Calculated properties

Calculations on S_C at the Si-core 90° Shockley partial in the basal plane of silicon carbide (P6₃mc, No. 186) (4H polytype, Burgers vector 1/3⟨1-100⟩, line along ⟨11-20⟩, glide plane (0001), core structure: glide set, with the double-period reconstruction, one defect per 12.3 Å of line) with DFT-r2SCAN (remark: not checked against measurements) yield a +2/+1 charge-state transition energy at the dislocation core, referenced to the bulk valence band edge of 2.08 eV, a +1/0 charge-state transition energy at the dislocation core, referenced to the bulk valence band edge of 2.21 eV, a (+2/+1) transition level above the bulk valence band maximum for the defect in bulk material of 2.11 eV and a (+1/0) transition level above the bulk valence band maximum for the defect in bulk material of 2.38 eV.
Calculations on substitutional Au on the Si site at the interstitial-type Frank partial dislocation in silicon (Fd3̄m, No. 227) (Burgers vector 1/3⟨111⟩, line along ⟨110⟩, fault plane (111), core structure: 5/7 ring, with every atom fourfold, one defect per 15.4 Å of line) with DFT-r2SCAN (remark: not checked against measurements) yield a (+1/0) transition level above the bulk valence band maximum for the defect in bulk material of 0.14 eV and a (0/-1) transition level above the bulk valence band maximum for the defect in bulk material of 0.50 eV.
Calculations on Fe on Ga's site at the As core of the 30° Shockley partial in GaAs (F-43m) (Burgers vector 1/6⟨112⟩, line along ⟨110⟩, glide plane (111), core structure: glide set, with its core atoms paired along the line, one defect per 16.0 Å of line) with HSE06 on r2SCAN geometries (remark: not checked against measurements; includes the potential of a charged line, which depends on the cell) yield a 0/-1 charge-state transition energy at the dislocation core, referenced to the bulk valence band edge of 0.16 eV.
With DFT-r2SCAN, we obtain for Ge_Ga at an a-type edge threading dislocation in gallium nitride (P6₃mc, No. 186) (Burgers vector 1/3⟨11-20⟩, line along [0001], glide plane (1-100), core structure: 5/7 ring, one defect per 10.4 Å of line) (remark: not checked against measurements) a +1/-1 charge-state transition energy at the dislocation core, referenced to the bulk valence band edge of 1.52 eV.